According to r2SCAN meta-GGA, Cs2CuNiAs2 (P1) has an enthalpy of mixing ΔH_mix from the C2/m end members CsCuAs and CsNiAs of 6.777 meV per atom.